{"compound": "Ni2La3S6", "space_group": "I4/mmm, no. 139", "system": "(001)-plane biaxial strain: +2.4%, cell clamped out of plane", "method": "optB86b-vdW", "DOS near EF (about ±0.4 eV) [states/eV per atom]": 0.630}
{"compound": "Al2B5N4As3", "space_group": "Imm2, no. 44", "method": "r2SCAN+rVV10", "DOS near EF (about ±0.4 eV) [states/eV per atom]": 0.126}
{"compound": "Ta8Nb3", "space_group": "C2/m", "system": "at 1.5 GPa", "method": "r²SCAN", "DOS near EF (about ±0.4 eV) [states/eV per atom]": 1.283}
{"compound": "Al2FeSc", "space_group": "Cmcm, no. 63", "system": "spin polarization neglected", "method": "r²SCAN", "DOS near EF (about ±0.4 eV) [states/eV per atom]": 0.857}